DFT results

aqueous [VO2(C4H6O6)(H2O)3]⁺, distorted octahedral, singlet, ligand bound by 1 carboxyl O, protonated at alcohol O ×2 and carboxyl O ×2; ligand, in any protonation state: L-tartrate by B3LYP-D4/C-PCM with no outer waters => bond length from V to the ligand's carboxyl O 2.311 Å, shortest bond length from V to oxo 1.600 Å, longest bond length from V to oxo 1.605 Å, shortest bond length from V to water 2.029 Å, longest bond length from V to water 2.235 Å